- AlN (aluminium nitride), (Be(Al) + Hf(Al)) complex, charge -1, spin 1/2, about C1 symmetry, nucleus: Al with 4 N at 1.87 to 1.90 Å, 3.35 Å from the atom with the most spin: r²SCAN on HSE06 geometries quadrupole coupling constant C_Q(²⁷Al) 2.40 MHz, atomic spin population (Voronoi partitioning) 0.013 electrons
- sapphire (aluminum(III) oxide), (Y(Al) + V(O)) complex, charge +1, spin 1/2, about C1 symmetry, nucleus: Al with 5 O at 1.75 to 1.97 Å, 3.83 Å from the atom with the most spin: PBEsol on HSE06 geometries quadrupole coupling constant C_Q(²⁷Al) 5.60 MHz, atomic spin population (Voronoi partitioning) 0.084 electrons